Simulation summary

We ran r2SCAN on LiSr2NH2 in Pnma (at 300 K) and found that its a-axis lattice thermal conductivity of a single 100 nm grain is 2.4 W m-1 K-1, its lattice thermal conductivity κ_L of an individual 100 nm crystallite along the b axis is 5.0 W m-1 K-1 and its lattice contribution to the thermal conductivity along c within one grain of size 100 nm is 1.1 W m-1 K-1.
We ran r2SCAN on triclinic CuMgP2O7 in P-1, #2 (at 300 K) and found that its a-axis lattice thermal conductivity of a single 100 nm grain is 3.4 W m-1 K-1, its lattice thermal conductivity κ_L of an individual 100 nm crystallite along the b axis is 3.9 W m-1 K-1 and its lattice contribution to the thermal conductivity along c within one grain of size 100 nm is 2.9 W m-1 K-1.
We ran r2SCAN on rhombohedral Ca2ZnMoO6 in R3, #146 (at 300 K) and found that its a-axis lattice thermal conductivity of a single 100 nm grain is 2.5 W m-1 K-1, its lattice thermal conductivity κ_L of an individual 100 nm crystallite along the b axis is 2.5 W m-1 K-1 and its lattice contribution to the thermal conductivity along c within one grain of size 100 nm is 2.2 W m-1 K-1.
When orthorhombic Y4TiSi2O9F6 in Cmcm, #63 (at 600 K) is calculated with r2SCAN, the a-axis lattice thermal conductivity of a single 100 nm grain is 2.2 W m-1 K-1, the lattice thermal conductivity κ_L of an individual 100 nm crystallite along the b axis is 2.0 W m-1 K-1 and the lattice contribution to the thermal conductivity along c within one grain of size 100 nm is 2.5 W m-1 K-1.